According to PBE0-D3(BJ)/SMD//B3LYP-D4, Ge–Ge bond cleavage in Ge(GeH3)(SiH3)(OH)-GeH3 (SiGe cluster model) by H2O in aqueous solution (neat H₂O, direct path not via an adduct, 3 added explicit H₂O) (remark: this method missed its lab check; the change with temperature is unreliable; ωB97M-V's barriers for Ge and SiGe are far above those from measured etch rates) has a log10 of the reaction rate per bond in 1/s from the Eyring equation for pure water at 80 °C of -9.6 and a log10 of the reaction rate per bond in 1/s from the Eyring equation for pure water at 160 °C of -7.0.
According to ωB97M-V/C-PCM//B3LYP-D4, the aqueous cleavage of the Hf-N bond of Hf(NH2)3-NHHf(NH2)3 (a cluster model of a nitrogen-rich nitride of Hf) by HF2⁻ (3 extra explicit H2O, [etchant] = 1 M, incoming ligand coordinates to the metal first) (remark: this method missed its lab check; the change with temperature is unreliable; the metal has fewer neighbors than in many solids, so may react far more easily than its film; the metal may hold too few waters; ωB97M-V's barriers on metals are below measured ones; forms with a further bridge, which can be much lower, were left out) has a log10 k (Eyring, per bond, k in s⁻¹, 80 °C, 1 M etchant) of 2.8.
At the ωB97M-V/C-PCM//B3LYP-D4 level, the aqueous cleavage of the Si-H bond of Si(OH)-H on an edge of a ten-atom cage cut from silicon and capped with H, as on a (100) face (a cluster model of silicon) by F⁻ (associative pathway, 3 additional explicit waters, etchant concentration 1 mol/L) (remark: this method missed its lab check; the change with temperature is unreliable) shows a log10 k (Eyring, per bond, k in s⁻¹, 80 °C, 1 M etchant) of -0.8.
At the PBE0-D3(BJ)/SMD//B3LYP-D4 level, neutral aqueous hydrolysis of the Si–N linkage in a Si(NHSiH3)(OSiH3)(OH)-NHSiH3 cluster representing silicon oxynitride (extra explicit H2O: 3, medium: pure water, mechanism: associative) (remark: this method missed its lab check; the change with temperature is unreliable; ωB97M-V's Si-N barriers are far below those from measured etch rates) shows a log10 of the reaction rate per bond in 1/s from the Eyring equation for pure water at 80 °C of -0.6 and a log10 of the reaction rate per bond in 1/s from the Eyring equation for pure water at 160 °C of -0.1.
According to LC-ωPBE-D3(BJ)/SMD//B3LYP-D4, the aqueous oxidation of the Si-Si bond of SiF-Si under the dimer of a nine-atom cage cut from Si(100) and capped with H (a cluster model of silicon) by peracetic acid (3 extra explicit H2O, [etchant] = 1 M, multistep oxidation pathway) (remark: this method missed its lab check; the change with temperature is unreliable) has a log10 k (Eyring, per bond, k in s⁻¹, 80 °C, 1 M etchant) of -1.5.
At the r2SCAN-D4/SMD//B3LYP-D4 level, the aqueous cleavage of the Si-H bond of Si(BH3⁻)(SiH3)(OH)-H (a cluster model of silicon with boron) by F⁻ (associative pathway, 3 additional explicit waters, etchant concentration 1 mol/L) (remark: this method missed its lab check; the change with temperature is unreliable; continuum solvation is poor at so high a charge) shows a log10 k (Eyring, per bond, k in s⁻¹, 80 °C, 1 M etchant) of -4.0.
At the LC-ωPBE-D3(BJ)/SMD//B3LYP-D4 level, the reaction of the silicon oxynitride model cluster Si(OSiH3)(NH2)2-NHSiH3 with aqueous HF2⁻ to break the Si–N bond (associative pathway, 3 additional explicit waters, etchant concentration 1 mol/L) (remark: this method missed its lab check; the change with temperature is unreliable; probably overstates the barrier, as another protonated group would leave first; ωB97M-V's Si-N barriers are far below those from measured etch rates) shows a log10 k (Eyring, per bond, k in s⁻¹, 80 °C, 1 M etchant) of 0.6.
At the r2SCAN-D4/SMD//B3LYP-D4 level, hydrolytic Si–N scission by the acid H3O⁺(aq) in a SiF3-N(SiH3)2 cluster representing silicon nitride (associative pathway, 3 additional explicit waters, etchant concentration 1 mol/L) (remark: this method missed its lab check; the change with temperature is unreliable; ωB97M-V's Si-N barriers are far below those from measured etch rates) shows a log10 k (Eyring, per bond, k in s⁻¹, 80 °C, 1 M etchant) of 2.3 and a log10 k (Eyring, per bond, k in s⁻¹, 160 °C, 1 M etchant) of 2.0.
According to PBE0-D3(BJ)/SMD//B3LYP-D4, Zr–O bond cleavage by HCl in the zirconium silicate cluster model Zr(OH)3-OSi(OH)3 in aqueous solution (3 additional explicit water molecules, 1 M preassociated etchant, incoming ligand binds to the metal first) (remark: this method missed its lab check; the change with temperature is unreliable; the vibrations don't confirm a saddle; the metal has fewer neighbors than in many solids, so may react far more easily than its film; the metal may hold too few waters; ωB97M-V's barriers on metals are below measured ones; forms with a further bridge, which can be much lower, were left out) has a log10(k_Eyring/s⁻¹) per bond at 80 °C with 1 mol/L pre-associated etchant of 3.7.
According to r2SCAN-D4/SMD//B3LYP-D4, Si–Ge bond cleavage in Si(GeH3)(OH)2-GeH3 (SiGe cluster model) by OH⁻ and N(CH3)4⁺ in aqueous solution (3 additional explicit water molecules, 1 M preassociated etchant, associative pathway) (remark: this method missed its lab check; the change with temperature is unreliable; ωB97M-V's barriers for Ge and SiGe are far above those from measured etch rates) has a log10(k_Eyring/s⁻¹) per bond at 80 °C with 1 mol/L pre-associated etchant of 4.8.
At the PBE0-D3(BJ)/SMD//B3LYP-D4 level, the aqueous cleavage of the In-P bond of In(OH)2(H2O)-PH2 (a cluster model of InP) by HF2⁻ (3 further explicit waters, etchant at 1 mol/L, a path on which the metal first binds the new group) (remark: this method missed its lab check; the change with temperature is unreliable; the metal has fewer neighbors than in many solids, so may react far more easily than its film; the metal may hold too few waters; ωB97M-V's barriers on metals are below measured ones) shows a log10 k (Eyring, per bond, k in s⁻¹, 80 °C, 1 M etchant) of 2.3.
According to r2SCAN-D4/SMD//B3LYP-D4, water-induced Si–O bond rupture in the HSQ model compound SiH(OH)2–OSiH3 in aqueous media (extra explicit H2O: 3, medium: pure water, mechanism: associative) (remark: this method missed its lab check; the change with temperature is unreliable) has a log10 of the reaction rate per bond in 1/s from the Eyring equation for pure water at 80 °C of 1.2 and a log10 of the reaction rate per bond in 1/s from the Eyring equation for pure water at 160 °C of 1.7.
At the ωB97M-V/C-PCM//B3LYP-D4 level, Si-Ge bond oxidation in SiGe (modeled as a SiF3-GeH3 cluster) by peracetic acid (PAA) in aqueous solution (3 extra explicit H2O, [etchant] = 1 M, multistep oxidation pathway) (remark: this method missed its lab check; the change with temperature is unreliable; ωB97M-V's barriers for Ge and SiGe are far above those from measured etch rates) shows a log10 k (Eyring, per bond, k in s⁻¹, 80 °C, 1 M etchant) of 2.2.
According to DLPNO-CCSD(T)/CBS//B3LYP-D4 plus ωB97M-V/SMD solvation, aqueous Ge-Sn scission with OH⁻ as the etching species (GeH3-SnH3 cluster for GeSn) (adduct-free direct pathway, 1 M etchant, 3 added explicit waters) (remark: this method missed its lab check; the change with temperature is unreliable) has a log10 k (Eyring, per bond, k in s⁻¹, 80 °C, 1 M etchant) of -4.5.
According to LC-ωPBE-D3(BJ)/SMD//B3LYP-D4, the aqueous cleavage of the Si-N bond of Si(NH2)(OH)2-N(SiH3)2 (a cluster model of silicon nitride) by F⁻ (3 further explicit waters, etchant at 1 mol/L, associative path) (remark: this method missed its lab check; the change with temperature is unreliable; ωB97M-V's Si-N barriers are far below those from measured etch rates) has a log10 k (Eyring, per bond, k in s⁻¹, 80 °C, 1 M etchant) of -2.8.
According to ωB97M-V/C-PCM//B3LYP-D4, wet-chemical oxidation of the Ge-H bond in Ge(GeH3)2(OH)-H (cluster model for Ge) with aqueous PAA (peracetic acid) (one-step oxidation, [etchant] = 1 M, 3 extra explicit H2O) (remark: this method missed its lab check; the change with temperature is unreliable; B3LYP-D4 and ωB97M-V disagree, so the saddle may be misplaced; probably too high, as this functional overestimates saddles with a long O-O bond; ωB97M-V's barriers for Ge and SiGe are far above those from measured etch rates) has a log10 k (Eyring, per bond, k in s⁻¹, 80 °C, 1 M etchant) of -6.9.